Calculated properties

Calculations on rhombohedral TiTaC2(11-20) in R-3m (7.7 Å thick film) with PBE yield a work function φ of 3.61 eV.
With MACE-MPA-0 (machine-learned potential), we obtain for Sn2GeCSi4O16 in C2 a G_VRH of 27.86 GPa, an E_Hill of 60.45 GPa, a highest Gamma-point phonon wavenumber of the calculated cell of 1075 1/cm and a SnGeSi2O8–SnCSi2O8 mixing energy (C2 endmembers as reference) of -0.184 meV per atom.
Calculations on neutral Se on the Sn site in rhombohedral SnGeSSe in R3m (relative to the pure elements, supercell of 28 atoms) with LAK (remark: doubtful: it includes the strain energy of another functional's geometry) yield an energy of formation of 1.25 eV.
With PBE, we obtain for monoclinic Ni3In2Sb2 in Cm a cell volume per atom of 18.4 Å^3/atom.
With PBE, we obtain for W2SeTe3 in Pmm2 a theoretical bandgap of 0.70 eV.
Calculations on trigonal CuInO2(11-20) in P3m1 (6.9 Å thick film) with revPBE yield a surface energy γ of 0.51 J/m².
Calculations on tetragonal GeSiO4 in P-421m with PBEsol yield a theoretical max. energy gap near E_F of 2.964 eV and a theoretical energy gap between occupied and unoccupied states of 2.964 eV.
With r2SCAN, we obtain for a neutral Hg vacancy defect (site 5 of 5) in monoclinic Hg5S3Te2 in Cm (30-site supercell) an average outward displacement of the defect's nearest neighbors of -0.388 Å and a max. displacement of host atoms of 0.435 Å.
With PBEsol, we obtain for Ga3AlIn2N6 in P31m a theoretical bandgap of 1.23 eV.
Calculations on a 2D sheet of AlIn3Ga2Se6 with PBE+D3 (remark: doubtful: it includes the strain energy of another functional's geometry) yield a mixing enthalpy ΔH_mix with respect to AlGa5Se6 and AlIn5Se6 in the same 2D structure of 4.383 meV per atom.
With PBEsol, we obtain for the (11-20) surface of PdNiSi4 in R-3m (5.9 Å film) a density of states within about 0.2 eV of the Fermi energy of 0.467 states/eV per atom.
Calculations on a (010) film of FeSb2 (about 13 Å thick, with As for the outermost Sb) with PBE yield a work function φ of 4.59 eV.
With LDA, we obtain for a Sb dopant on a Sn site (site 3 of 3) in monoclinic Sn3PtSe8 in P2/m (site fraction 1/6) (remark: doubtful: it includes the strain energy of another functional's geometry) a substitution energy E_sub of 0.72 eV.
With r²SCAN+rVV10, we obtain for monoclinic BiSb5Se3Te6 in Cm a cell volume per atom of 31.3 Å^3/atom.
Calculations on a neutral Hf vacancy defect (next to 2 C and 4 N) in tetragonal Hf5CN4 in I4/m (relative to the pure elements, supercell of 30 atoms) with SevenNet-0 (machine-learned potential) yield an energy of formation of 3.00 eV.
Calculations on a 2D sheet of hexagonal NbSSe in P63mc (layer count 2) with r2SCAN yield a total density of states (TDOS) at E_F of 0.955 states/eV per atom.
Calculations on Mg2SnGeN4 in Pc with r2SCAN yield a static relative permittivity of 9.2.
Calculations on the (10-11) surface of LaAl2Pb2 in P-3m1 (10.9 Å film) with PBE yield a work function φ of 3.74 eV.
When GaS (P63/mmc) is measured, a = 3.585, c = 15.5 Å (hP8) and the density is 3.8 g/cm³. With r²SCAN+D3(BJ), we obtain for 2H-GaS an a-axis lattice constant of 3.575 Å, a length of lattice vector c of 15.53 Å, a crystal density of 3.933 g/cm^3, a mean nearest-neighbour (NN) spacing of 2.325 Å and an avg. interlayer spacing of 7.765 Å.
Calculations on a neutral Hf vacancy in HfSiO4 in F-43m (24-atom cell) with r²SCAN+D3(BJ) yield a net spin magnetic moment per cell of 4 μB and a largest local spin magnetic moment μ_spin of 0.655 μB.
Calculations on trigonal Ca2NH(10-10) in P-3m1 (15.0 Å thick film) with vdW-DF-C09 yield an IP of 1.31 eV.
With revPBE, we obtain for the (11-20) surface of L11 NiCu in R-3m (7.5 Å film) a work function φ of 4.26 eV.
Experimentally, BaHgGeSe4 (Ama2) has a band gap of 2.49 eV (orthorhombic). With HSE06@PBE, we obtain for orthorhombic BaHgGeSe4 in Ama2 a theoretical max. energy gap near E_F of 2.169 eV and a theoretical energy gap between occupied and unoccupied states of 2.169 eV.
With PET-OMat-S (machine-learned potential), we obtain for rhombohedral CrZnTe2 in R-3m (remark: not the ground state) a G_VRH of 18.94 GPa, an E_Hill of 50.52 GPa, a C11 of 82.17 GPa, a C12 of 34.53 GPa, a C13 of 38.57 GPa and a C33 of 69.32 GPa.
With PBEsol, we obtain for a Si dopant on a Ga site (site 1 of 2) in monoclinic Ga4AlBi5 in Cm (site fraction 1/12) an a-axis lattice constant of 7.771 Å, a lattice parameter b of 22.41 Å, a length of lattice vector c of 4.491 Å, a mean dopant-site bond length (CN = 4) of 2.723 Å and a ΔV_atom/V_atom of 0.401 %.
With PBE, we obtain for tetragonal Mg6AgIn in P4/mmm a density of states within about 0.4 eV of the Fermi energy of 0.406 states/eV per atom.
With PBEsol, we obtain for monoclinic Ga3Al2P2As3 in Cm a cell volume per atom of 21.7 Å^3/atom.
Calculations on monoclinic Hf2Zr2TiAlN6 in C2 with LDA (remark: doubtful: it includes the strain energy of another functional's geometry) yield a HfZrTiN3–HfZrAlN3 mixing energy (C2 endmembers as reference) of -7.037 meV per atom.
Calculations on Ga substituting for Si (site 1 of 2) in Pt8GeSi3 in C2/m (11.1% Ga) with rSCAN yield a density of states within about 0.4 eV of the Fermi energy of 0.274 states/eV per atom.
With PBEsol, we obtain for the (11-20) surface of ScAlN2 in R-3m (4.5 Å film) a mean nearest-neighbour (NN) spacing of 2.014 Å, a separation of the film's two opposite outermost atomic planes of 3.114 Å and a shortest interatomic distance of 1.933 Å.
With LDA, we obtain for trigonal CoAuAl3 in P3m1 a cell volume per atom of 14.7 Å^3/atom.
As measured, Si0.5Ge0.5 (alloy, amorphous) has an optical gap of 1.45 eV (film, hydrogenated a-Si,Ge:H, about 50 at.% Ge, glow discharge, Tauc plot). Calculations on zinc-blende SiGe in F-43m with HSE06@PBE (remark: doubtful: the k-points may have missed a band edge, or a crossing of bands) yield a theoretical max. energy gap near E_F of 1.188 eV and a theoretical energy gap between occupied and unoccupied states of 1.188 eV.